Relaxed structures from a DFT study of a Ga vacancy near the interface of Al2SiO5 on GaN(0001)

They can include metastable forms and reference structures, such as a clean host or a free molecule. Learned potentials proposed many of the starting structures, and made any amorphous part.

A periodic cell (Al30Ga74H4N75O76Si15, charge -3), relaxed in r2SCAN:
274
Lattice="11.4785 0 0 -0.4415 11.47 0 0.5053 -0.5656 23.5528" pbc="T T T"
N 3.587 0.903 0.044
N 10.29 7.848 0.03
N 7.292 8.703 0.044
N 1.009 10.127 0.042
N 0.475 1.659 0.065
N 2.683 3.918 0.096
N 4.877 6.223 0.066
N 9.422 10.886 0.085
H 7.426 6.192 0.164
Ga 8.454 0.684 0.502
Ga 5.392 1.482 0.486
Ga 7.54 3.723 0.543
Ga 4.511 4.508 0.594
Ga 1.433 5.282 0.622
N 8.083 5.522 0.56
Ga 9.893 6.02 0.585
Ga 3.671 7.503 0.595
Ga 0.58 8.317 0.641
Ga 5.878 9.72 0.593
Ga 2.833 10.533 0.611
Ga 2.245 2.173 0.701
Ga 10.691 3 0.666
Ga 8.933 9.067 0.726
Ga -0.315 11.374 0.722
N 8.48 0.655 2.493
N 5.392 1.427 2.481
N 7.58 3.639 2.53
N 2.293 2.17 2.631
N 10.697 2.965 2.612
N 4.508 4.453 2.572
N 1.445 5.276 2.584
N 9.92 6.046 2.576
N 3.594 7.563 2.571
N 0.569 8.327 2.586
N 5.835 9.878 2.554
N 2.761 10.604 2.575
N -0.332 11.369 2.645
Ga 8.022 5.552 2.718
N 8.978 9.09 2.651
Ga 4.938 6.267 3.13
N 6.712 6.81 3.097
Ga 6.716 0.174 3.167
Ga 3.652 0.909 3.199
Ga 8.909 2.445 3.185
Ga 5.838 3.208 3.184
Ga 2.76 3.979 3.202
Ga 11.154 4.759 3.23
Ga 1.876 7.048 3.241
Ga 10.282 7.799 3.246
Ga 7.17 8.601 3.185
Ga 4.088 9.323 3.198
Ga 1.01 10.097 3.238
Ga 9.361 10.876 3.228
Ga 0.532 1.686 3.26
N 6.722 0.181 5.145
N 8.942 2.427 5.149
N 5.836 3.212 5.15
N 3.637 0.915 5.171
N 0.547 1.676 5.213
N 2.741 3.962 5.171
N 11.172 4.735 5.182
N 8.119 5.453 5.155
N 4.874 6.252 5.151
N 1.858 7.052 5.196
N 10.278 7.82 5.202
N 7.184 8.658 5.187
N 4.075 9.34 5.169
N 0.995 10.107 5.198
N 9.385 10.882 5.185
Ga 6.745 6.757 5.416
Ga 7.621 3.74 5.74
Ga 11.581 -0.105 5.834
Ga 8.49 0.669 5.793
Ga 5.4 1.447 5.783
Ga 2.316 2.192 5.813
Ga 10.692 2.963 5.787
Ga 4.513 4.496 5.774
Ga 1.444 5.256 5.799
Ga 9.809 6.008 5.757
Ga 3.646 7.546 5.8
Ga 0.554 8.326 5.835
Ga 8.934 9.089 5.803
Ga 5.84 9.858 5.795
Ga 2.762 10.603 5.823
N 6.703 6.789 7.646
N 5.381 1.445 7.742
N 7.604 3.705 7.731
N 4.504 4.491 7.74
N 9.853 6.031 7.734
N 11.571 -0.109 7.814
N 8.504 0.67 7.756
N 2.307 2.189 7.797
N 10.703 2.963 7.751
N 1.445 5.263 7.758
N 3.641 7.558 7.757
N 0.576 8.35 7.801
N 8.944 9.085 7.77
N 5.822 9.866 7.761
N 2.746 10.606 7.8
Ga 8.036 5.542 8.232
Ga 6.722 0.183 8.343
Ga 5.831 3.237 8.349
Ga 4.98 6.279 8.345
Ga 7.149 8.537 8.307
Ga 3.644 0.909 8.412
Ga 0.525 1.684 8.396
Ga 8.936 2.463 8.366
Ga 2.761 3.994 8.39
Ga 11.155 4.751 8.35
Ga 1.898 7.047 8.392
Ga 10.278 7.811 8.363
Ga 4.074 9.316 8.423
Ga 9.349 10.851 8.432
Ga 0.993 10.126 8.479
N 8.075 5.544 10.203
N 6.716 0.223 10.273
N 8.953 2.481 10.341
N 5.816 3.255 10.308
N 11.173 4.744 10.315
N 4.941 6.251 10.342
N 1.9 7.046 10.334
N 10.313 7.809 10.314
N 7.145 8.56 10.28
N 3.638 0.903 10.394
N 0.503 1.68 10.373
N 2.743 3.994 10.367
N 4.072 9.291 10.385
N 9.309 10.848 10.425
N 0.98 10.162 10.513
Ga 7.602 3.797 10.821
Ga 9.825 6.029 10.825
Ga 5.406 1.461 10.927
Ga 2.289 2.196 10.884
Ga 6.721 6.77 10.857
Ga 5.855 9.871 10.878
Ga 8.441 0.709 10.967
Ga 10.699 2.999 10.974
Ga 4.507 4.505 11.023
Ga 1.438 5.291 10.954
Ga 0.586 8.31 10.952
Ga 8.9 9.002 11.002
Ga 11.483 -0.074 11.063
Ga 3.653 7.51 11.102
Ga 2.823 10.578 11.123
H 8.981 8.632 12.484
O 6.004 10.347 12.593
O 7.571 3.848 12.679
O 9.794 5.683 12.687
O 6.845 6.424 12.662
O 8.34 1.105 12.839
O 5.447 1.822 12.789
O 2.227 2.102 12.751
O 0.976 8.169 12.773
O 11.074 0.385 12.923
O 11.097 3.163 12.893
O 4.16 4.171 12.903
O 1.192 5.456 12.861
O 3.574 7.082 12.892
O 3.308 10.41 12.894
Al 7.1 2.286 13.39
Al 0.612 1.784 13.517
Al 11.141 4.845 13.475
Al 8.191 5.445 13.48
Al 3.864 2.249 13.597
Al 2.146 6.678 13.782
Al 9.49 0.222 13.916
O 8.132 10.124 13.998
Si 6.444 10.096 14.084
Si 0.551 8.828 14.192
Al 6.356 7.055 14.271
Si 4.268 4.779 14.433
O 1.323 10.221 14.433
Si 2.871 10.796 14.381
O 10.488 8.901 14.451
O 3.46 0.894 14.626
O 8.131 7.061 14.605
O 5.945 8.662 14.615
O 5.555 5.611 14.827
Al 8.829 8.663 14.838
O 8.741 4.505 14.865
O 6.451 -0.27 15.146
O 7.069 2.427 15.055
O 4.07 3.266 15.12
O 2.947 5.536 15.089
O 1.151 7.555 15.098
O 0.791 1.71 15.189
O 11.197 5.261 15.246
O 9.699 0.801 15.497
O 3.541 10.278 15.844
Si 9.765 4.772 16.009
O 8.641 9.324 16.386
Al 0.095 6.761 16.459
Al 1.045 0.804 16.576
Si 6.634 2.446 16.554
Al 5.621 -0.349 16.661
Al 3.584 2.431 16.745
O 5.26 1.536 16.807
O 10.123 3.372 16.792
O 1.79 3.531 16.923
O 9.712 6.127 16.94
O 0.767 10.561 16.872
Al 2.8 5.087 16.971
Al 9.462 1.429 17.057
O 6.59 3.901 17.188
O 2.672 0.983 17.294
O 1.463 6.197 17.44
O 11.153 8.163 17.412
Al 2.657 10.642 17.4
O 7.706 1.575 17.483
Al 0.25 3.243 17.655
O 4.002 3.901 17.735
O 3.882 6.642 17.651
O 6.735 6.832 17.658
O 6.534 10.161 17.746
Si 8.149 9.733 17.816
O 11.326 1.399 17.869
Si 0.387 9.431 17.994
O 9.352 -0.244 18.243
Al 8.428 6.738 18.238
O 2.02 9.064 18.227
O 4.211 10.824 18.213
Si 5.347 6.906 18.48
Al 2.433 7.331 18.49
Al 5.564 4.103 18.584
O 8.469 8.462 18.765
O 11.318 4.107 19.091
O 9.184 2.523 19.231
O 8.835 5.284 19.232
O 4.99 8.322 19.209
Al 5.447 10.075 19.223
O 11.23 10.229 19.205
Al 10.729 0.183 19.267
Al 7.542 1.744 19.374
O 5.403 5.602 19.45
O 6.202 2.833 19.612
Si 9.767 4.048 19.608
O 7.042 0.114 19.964
O 2.079 6.928 20.087
O 10.68 0.912 20.915
O 5.343 10.024 21.077
O 10.13 3.723 21.221
O 9.377 7.393 21.242
O 1.744 -0.392 21.302
O 7.721 2.048 21.278
O 1.431 2.557 21.288
O 2.325 4.728 21.333
O 8.037 9.888 21.262
O 4.612 2.608 21.386
O 11.609 5.959 21.391
O 6.361 7.534 21.384
O 0.273 8.609 21.428
O 2.953 9.03 21.364
Si 6.241 2.967 21.506
O 6.685 4.506 21.489
Si 2.529 6.346 21.52
O 4.127 6.675 21.474
Si 6.75 10.81 21.478
Al 9.451 2.118 21.635
Al 0.451 4.23 21.575
Al 4.647 8.433 21.575
Al 0.847 0.985 21.766
Al 3.062 3.202 21.805
Al 5.763 5.923 21.837
Si 10.849 7.3 21.821
Al 7.936 8.183 21.779
Si 1.537 9.568 21.822
H 4.037 0.335 22.577
H 9.921 10.219 22.621
N 7.182 -0.311 23.224
N 2.307 6.52 23.348
N 6.307 2.672 23.385
N 9.47 1.913 23.477
N 11.698 4.154 23.502
N 4.631 8.719 23.523

A periodic cell (Al30Ga74H4N75O76Si15, charge -2, net moment 1 μB), relaxed in r2SCAN:
274
Lattice="11.4785 0 0 -0.4415 11.47 0 0.5053 -0.5656 23.5528" pbc="T T T"
N 3.588 0.907 0.041
N 10.295 7.851 0.038
N 1.011 10.13 0.041
N 0.476 1.663 0.062
N 2.687 3.927 0.096
N 4.894 6.234 0.093
N 7.294 8.704 0.056
N 9.424 10.89 0.082
H 7.425 6.204 0.19
Ga 8.457 0.693 0.489
Ga 5.391 1.482 0.483
Ga 7.543 3.73 0.54
Ga 4.51 4.505 0.598
Ga 1.433 5.286 0.62
N 8.083 5.527 0.569
Ga 9.891 6.023 0.588
Ga 3.665 7.517 0.592
Ga 0.585 8.323 0.639
Ga 5.88 9.74 0.582
Ga 2.834 10.538 0.601
Ga 2.246 2.176 0.695
Ga 10.689 3.003 0.654
Ga 8.94 9.075 0.722
Ga -0.312 11.378 0.716
N 8.48 0.653 2.485
N 5.391 1.424 2.48
N 7.583 3.633 2.538
N 2.293 2.171 2.627
N 10.698 2.965 2.604
N 4.506 4.453 2.579
N 1.449 5.278 2.584
N 9.925 6.046 2.586
N 3.594 7.565 2.577
N 0.571 8.331 2.585
N 5.836 9.877 2.555
N 2.761 10.606 2.569
N -0.333 11.369 2.641
N 8.975 9.089 2.654
Ga 8.064 5.507 2.801
N 6.693 6.819 2.822
Ga 4.909 6.259 3.132
Ga 6.717 0.178 3.161
Ga 3.65 0.909 3.195
Ga 8.916 2.434 3.177
Ga 5.835 3.199 3.178
Ga 2.753 3.974 3.198
Ga 11.165 4.753 3.222
Ga 1.871 7.05 3.237
Ga 10.291 7.805 3.24
Ga 7.173 8.619 3.175
Ga 4.084 9.331 3.192
Ga 1.011 10.102 3.234
Ga 9.363 10.881 3.22
Ga 0.532 1.686 3.252
N 6.724 0.175 5.139
N 8.936 2.443 5.142
N 5.832 3.212 5.143
N 8.059 5.51 5.077
N 4.933 6.273 5.132
N 3.635 0.918 5.166
N 0.545 1.679 5.207
N 2.741 3.973 5.167
N 11.156 4.74 5.175
N 1.865 7.05 5.192
N 10.278 7.823 5.195
N 7.166 8.598 5.16
N 4.073 9.342 5.163
N 0.993 10.108 5.193
N 9.373 10.882 5.178
Ga 7.612 3.755 5.715
Ga 9.794 6.016 5.73
Ga 6.731 6.768 5.694
Ga 11.577 -0.104 5.829
Ga 8.487 0.678 5.79
Ga 5.398 1.443 5.78
Ga 2.316 2.195 5.811
Ga 10.691 2.964 5.785
Ga 4.514 4.498 5.762
Ga 1.434 5.259 5.798
Ga 3.648 7.552 5.788
Ga 0.558 8.329 5.832
Ga 8.93 9.087 5.787
Ga 5.837 9.855 5.781
Ga 2.758 10.608 5.821
N 8.501 0.675 7.749
N 5.382 1.449 7.735
N 10.701 2.965 7.744
N 7.605 3.723 7.705
N 4.503 4.501 7.726
N 9.835 6.029 7.706
N 6.705 6.788 7.691
N 3.646 7.554 7.744
N 5.827 9.861 7.745
N 11.569 -0.107 7.804
N 2.307 2.192 7.79
N 1.439 5.266 7.752
N 0.572 8.35 7.792
N 8.934 9.086 7.753
N 2.747 10.606 7.794
Ga 6.72 0.185 8.338
Ga 5.83 3.241 8.342
Ga 11.149 4.754 8.344
Ga 8.051 5.528 8.276
Ga 7.154 8.562 8.34
Ga 3.642 0.911 8.411
Ga 0.523 1.686 8.393
Ga 8.933 2.468 8.359
Ga 2.756 3.995 8.387
Ga 4.955 6.273 8.379
Ga 1.894 7.048 8.388
Ga 10.274 7.809 8.35
Ga 4.073 9.317 8.419
Ga 9.349 10.855 8.425
Ga 0.991 10.127 8.476
N 8.073 5.544 10.219
N 6.713 0.221 10.264
N 8.948 2.484 10.33
N 5.815 3.259 10.299
N 11.168 4.747 10.306
N 1.899 7.047 10.326
N 10.308 7.806 10.298
N 7.142 8.561 10.291
N 3.637 0.904 10.389
N 0.501 1.683 10.364
N 2.742 3.996 10.361
N 4.94 6.252 10.351
N 4.071 9.29 10.377
N 9.308 10.848 10.414
N 0.978 10.162 10.501
Ga 7.599 3.792 10.834
Ga 9.829 6.032 10.838
Ga 5.405 1.461 10.925
Ga 2.287 2.197 10.882
Ga 6.718 6.771 10.878
Ga 0.582 8.311 10.945
Ga 5.847 9.876 10.887
Ga 8.439 0.709 10.96
Ga 10.697 3 10.971
Ga 4.503 4.501 11.033
Ga 1.434 5.292 10.954
Ga 8.906 9.005 11.002
Ga 11.483 -0.072 11.056
Ga 3.644 7.515 11.109
Ga 2.819 10.578 11.12
H 8.998 8.626 12.48
O 5.999 10.358 12.596
O 2.227 2.099 12.746
O 7.571 3.841 12.686
O 9.793 5.68 12.692
O 6.841 6.415 12.672
O 8.342 1.099 12.83
O 5.45 1.821 12.784
O 0.961 8.168 12.76
O 11.077 0.378 12.911
O 11.096 3.159 12.885
O 4.16 4.166 12.906
O 1.188 5.45 12.858
O 3.567 7.076 12.89
O 3.303 10.394 12.887
Al 7.103 2.275 13.395
Al 0.612 1.78 13.515
Al 11.139 4.836 13.483
Al 8.191 5.439 13.493
Al 3.863 2.239 13.597
Al 2.147 6.662 13.788
Al 9.493 0.206 13.9
O 8.132 10.11 13.987
Si 6.444 10.091 14.084
Si 0.547 8.82 14.185
Al 6.353 7.048 14.284
Si 4.269 4.767 14.441
O 1.323 10.209 14.432
Si 2.871 10.782 14.377
O 10.485 8.894 14.452
O 3.462 0.881 14.616
O 8.129 7.052 14.611
O 5.939 8.657 14.606
O 5.556 5.601 14.834
Al 8.829 8.654 14.84
O 8.751 4.493 14.868
O 6.461 -0.275 15.15
O 7.079 2.419 15.061
O 4.072 3.253 15.122
O 2.947 5.524 15.093
O 1.148 7.544 15.088
O 0.793 1.714 15.185
O 11.199 5.251 15.253
O 9.706 0.789 15.478
O 3.544 10.271 15.841
Si 9.767 4.764 16.019
O 8.628 9.316 16.384
Al 0.095 6.758 16.456
Al 1.055 0.816 16.576
Si 6.648 2.446 16.561
Al 5.621 -0.357 16.659
O 5.277 1.532 16.817
Al 3.601 2.427 16.755
O 10.118 3.367 16.815
O 1.783 3.529 16.945
O 9.71 6.122 16.945
O 0.769 10.571 16.873
Al 9.473 1.404 17.038
Al 2.795 5.081 16.979
O 6.597 3.902 17.193
O 2.683 0.984 17.291
O 1.463 6.199 17.441
O 11.151 8.168 17.398
Al 2.657 10.64 17.396
O 7.731 1.59 17.496
Al 0.244 3.246 17.679
O 4.008 3.902 17.735
O 3.886 6.644 17.658
O 6.731 6.836 17.668
O 6.532 10.157 17.749
Si 8.147 9.729 17.816
O 11.322 1.398 17.872
Si 0.386 9.433 17.986
O 9.358 -0.249 18.233
Al 8.427 6.742 18.239
O 2.018 9.063 18.221
O 4.21 10.818 18.211
Si 5.345 6.906 18.493
Al 2.433 7.333 18.485
Al 5.569 4.107 18.587
O 8.471 8.464 18.772
O 11.315 4.11 19.119
O 8.831 5.296 19.245
O 4.988 8.318 19.238
Al 5.446 10.075 19.224
O 11.231 10.222 19.205
Al 10.732 0.175 19.265
O 9.178 2.533 19.307
Al 7.54 1.746 19.381
O 5.404 5.602 19.464
O 6.201 2.837 19.622
Si 9.762 4.066 19.635
O 7.053 0.109 19.961
O 2.1 6.931 20.087
O 10.683 0.911 20.913
O 5.345 10.029 21.081
O 1.753 -0.387 21.302
O 7.699 2.028 21.301
O 1.429 2.56 21.292
O 10.127 3.753 21.25
O 2.331 4.727 21.337
O 9.383 7.383 21.255
O 8.042 9.887 21.276
O 4.611 2.593 21.397
O 11.642 5.975 21.405
O 6.367 7.533 21.393
O 0.273 8.618 21.432
O 2.955 9.026 21.368
Si 6.237 2.958 21.51
O 6.68 4.498 21.509
Si 2.526 6.345 21.522
O 4.132 6.664 21.502
Si 6.753 10.812 21.477
Al 9.444 2.129 21.605
Al 0.454 4.234 21.574
Al 4.651 8.431 21.559
Al 0.846 0.986 21.76
Al 3.062 3.199 21.802
Al 5.774 5.924 21.838
Si 10.857 7.305 21.827
Al 7.943 8.181 21.783
Si 1.54 9.572 21.818
H 4.039 0.342 22.573
H 9.924 10.221 22.619
N 7.182 -0.317 23.231
N 6.305 2.675 23.401
N 2.315 6.521 23.359
N 9.467 1.921 23.463
N 11.699 4.161 23.508
N 4.634 8.725 23.521

A periodic cell (Al30Ga74H4N75O76Si15, charge +2, net moment 1 μB), relaxed in r2SCAN:
274
Lattice="11.4785 0 0 -0.4415 11.47 0 0.5053 -0.5656 23.5528" pbc="T T T"
N 3.547 0.901 0.007
N 0.955 10.115 0.039
N 0.412 1.643 0.06
N 2.637 3.933 0.079
N 4.872 6.218 0.095
N 10.241 7.825 0.075
N 7.172 8.527 0.134
N 9.332 10.837 0.091
N 7.979 5.563 0.187
Ga 8.425 0.709 0.498
Ga 5.344 1.453 0.484
Ga 3.562 7.527 0.498
Ga 10.642 2.999 0.632
Ga 7.519 3.713 0.559
Ga 4.434 4.446 0.566
Ga 1.367 5.286 0.596
Ga 9.828 5.987 0.607
Ga 5.808 9.819 0.563
Ga 2.781 10.533 0.565
Ga 2.191 2.151 0.666
Ga 6.548 6.785 0.726
Ga 0.545 8.315 0.653
Ga 8.894 9.047 0.735
Ga -0.373 11.355 0.71
N 3.443 7.733 2.446
N 8.453 0.687 2.484
N 5.366 1.427 2.466
N 7.503 3.751 2.535
N 5.837 9.887 2.54
N 2.731 10.621 2.537
N 2.267 2.176 2.59
N 10.65 2.981 2.586
N 1.467 5.265 2.557
N 9.794 6.028 2.58
N 0.528 8.316 2.59
N -0.365 11.367 2.63
N 8.915 9.077 2.655
N 6.486 6.763 2.865
Ga 5.669 3.272 3.084
Ga 2.858 3.97 3.107
Ga 6.702 0.214 3.172
Ga 3.616 0.918 3.176
Ga 0.503 1.701 3.233
Ga 8.869 2.466 3.174
Ga 11.161 4.746 3.202
Ga 1.856 7.033 3.218
Ga 10.258 7.805 3.245
Ga 4.074 9.385 3.173
Ga 0.988 10.105 3.224
Ga 9.342 10.903 3.227
Ga 8.079 5.447 3.255
Ga 7.15 8.694 3.286
N 5.306 6.445 3.477
N 5.223 6.41 4.793
N 6.734 0.207 5.13
N 3.645 0.942 5.135
N 8.932 2.475 5.125
N 5.842 3.267 5.068
N 2.786 4.015 5.088
N 11.184 4.76 5.143
N 4.107 9.37 5.129
N 0.555 1.712 5.178
N 8.118 5.516 5.172
N 1.9 7.056 5.156
N 10.295 7.835 5.186
N 7.209 8.659 5.197
N 1.009 10.127 5.173
N 9.39 10.914 5.168
Ga 0.122 -0.072 5.83
Ga 8.504 0.704 5.802
Ga 5.401 1.469 5.763
Ga 2.324 2.215 5.79
Ga 10.702 2.984 5.786
Ga 7.614 3.733 5.775
Ga 4.511 4.435 5.757
Ga 1.462 5.267 5.78
Ga 9.89 6.039 5.8
Ga 6.881 6.859 5.791
Ga 3.611 7.64 5.76
Ga 0.578 8.358 5.829
Ga 8.991 9.139 5.826
Ga 5.85 9.907 5.821
Ga 2.763 10.642 5.82
N 8.524 0.699 7.742
N 5.404 1.489 7.704
N 10.72 2.989 7.728
N 7.622 3.744 7.714
N 4.537 4.552 7.67
N 1.467 5.281 7.718
N 9.868 6.048 7.726
N 6.74 6.814 7.7
N 3.693 7.564 7.679
N 11.597 -0.082 7.787
N 2.335 2.226 7.753
N 0.606 8.366 7.771
N 8.969 9.108 7.762
N 5.852 9.889 7.751
N 2.776 10.627 7.772
Ga 6.742 0.225 8.35
Ga 8.09 5.539 8.317
Ga 3.666 0.939 8.405
Ga 0.55 1.712 8.393
Ga 8.964 2.484 8.383
Ga 5.851 3.266 8.362
Ga 2.777 4.021 8.388
Ga 11.185 4.764 8.367
Ga 4.985 6.303 8.398
Ga 1.921 7.06 8.378
Ga 10.312 7.833 8.38
Ga 7.189 8.606 8.375
Ga 4.097 9.344 8.425
Ga 9.381 10.886 8.442
Ga 1.018 10.152 8.477
N 8.1 5.561 10.231
N 6.735 0.245 10.262
N 0.53 1.705 10.349
N 8.974 2.503 10.334
N 5.834 3.286 10.297
N 2.773 4.019 10.346
N 11.197 4.764 10.306
N 4.966 6.274 10.339
N 1.93 7.064 10.303
N 10.338 7.822 10.306
N 7.168 8.58 10.301
N 3.665 0.928 10.365
N 4.092 9.306 10.37
N 9.336 10.866 10.411
N 1.007 10.183 10.478
Ga 5.428 1.481 10.936
Ga 2.314 2.216 10.884
Ga 7.622 3.807 10.859
Ga 9.86 6.049 10.865
Ga 6.746 6.79 10.896
Ga 0.614 8.334 10.944
Ga 5.868 9.899 10.897
Ga 8.465 0.724 10.97
Ga 10.726 3.016 10.988
Ga 1.459 5.313 10.964
Ga 8.938 9.026 11.015
Ga 11.516 -0.051 11.056
Ga 4.526 4.526 11.054
Ga 3.664 7.533 11.116
Ga 2.839 10.607 11.117
H 9.028 8.627 12.485
O 6.034 10.38 12.597
O 2.268 2.085 12.741
O 7.593 3.834 12.702
O 9.808 5.671 12.7
O 6.847 6.397 12.672
O 1 8.207 12.743
O 8.383 1.093 12.829
O 5.486 1.827 12.79
O 11.121 0.381 12.9
O 11.133 3.164 12.883
O 4.18 4.174 12.909
O 1.197 5.468 12.855
O 3.591 7.066 12.884
O 3.325 10.482 12.882
Al 7.144 2.263 13.413
Al 0.647 1.784 13.522
Al 11.156 4.838 13.501
Al 8.21 5.432 13.516
Al 3.896 2.242 13.593
Al 2.176 6.655 13.795
Al 9.538 0.186 13.883
O 8.167 10.098 13.994
Si 6.48 10.089 14.083
Si 0.58 8.836 14.176
Al 6.366 7.051 14.276
Si 4.297 4.772 14.449
Si 2.895 10.815 14.388
O 10.517 8.895 14.456
O 1.362 10.217 14.454
O 8.144 7.039 14.604
O 5.952 8.661 14.594
O 3.503 0.915 14.672
Al 8.86 8.635 14.834
O 8.772 4.48 14.891
O 5.572 5.614 14.852
O 7.168 2.393 15.085
O 4.136 3.249 15.12
O 2.948 5.49 15.096
O 1.179 7.549 15.067
O 6.511 -0.279 15.158
O 0.829 1.746 15.19
O 11.193 5.27 15.27
O 9.759 0.767 15.46
O 3.579 10.287 15.846
Si 9.771 4.773 16.052
Al 0.099 6.785 16.414
O 8.613 9.223 16.405
Al 1.104 0.924 16.622
Si 6.733 2.433 16.577
Al 5.202 11.064 16.643
Al 3.75 2.345 16.695
O 5.377 1.497 16.84
O 10.087 3.419 16.94
O 0.782 10.659 16.903
Al 9.515 1.327 17.02
O 1.659 3.556 17.043
Al 2.722 5.011 16.96
O 9.694 6.138 16.97
O 6.623 3.881 17.227
O 2.743 1.021 17.317
O 11.161 8.207 17.343
O 1.446 6.205 17.411
Al 2.669 10.664 17.392
O 7.814 1.609 17.552
O 3.995 3.858 17.698
O 3.88 6.614 17.683
O 6.694 6.791 17.726
Al 11.654 3.287 17.829
Si 8.153 9.69 17.822
O 6.536 10.116 17.759
O 11.293 1.418 17.931
Si 0.399 9.461 17.95
O 9.38 -0.293 18.217
Al 8.418 6.748 18.212
O 2.029 9.074 18.175
O 4.227 10.805 18.217
Al 2.401 7.34 18.424
Si 5.3 6.896 18.501
Al 5.535 4.061 18.563
O 8.446 8.445 18.825
Al 5.443 10.042 19.212
O 11.247 10.189 19.217
Al 10.743 0.134 19.265
O 11.278 4.103 19.341
O 8.77 5.328 19.285
O 4.958 8.282 19.308
Al 7.514 1.706 19.395
O 9.112 2.558 19.53
O 5.359 5.566 19.531
O 6.167 2.806 19.643
Si 9.671 4.114 19.74
O 7.141 0.039 19.98
O 2.058 6.959 20.029
O 10.626 0.885 20.921
O 5.326 10.011 21.077
O 1.71 -0.382 21.312
O 1.362 2.542 21.3
O 2.284 4.7 21.283
O 9.342 7.235 21.343
O 7.59 1.95 21.379
O 4.56 2.587 21.42
O 10 3.852 21.376
Al 5.607 5.842 21.411
O 6.31 7.447 21.388
O 2.887 9.023 21.365
O 8.004 9.771 21.411
Al 9.37 2.141 21.542
Si 6.184 2.909 21.494
Al 0.397 4.216 21.48
O 6.625 4.459 21.546
O 0.286 6.033 21.472
Si 2.35 6.332 21.474
O 4.007 6.641 21.529
Al 4.569 8.416 21.499
O 0.175 8.643 21.46
Si 6.742 10.755 21.488
Al 0.776 0.969 21.757
Al 2.992 3.177 21.768
Al 7.886 8.06 21.754
Si 1.477 9.576 21.809
Si 10.839 7.3 21.867
H 4.007 0.335 22.539
H 9.839 10.189 22.624
H 8.404 5.061 22.721
N 7.15 -0.373 23.266
N 9.412 1.924 23.447
N 6.263 2.66 23.447
N 2.258 6.506 23.356
N 11.641 4.162 23.493
N 4.602 8.724 23.476
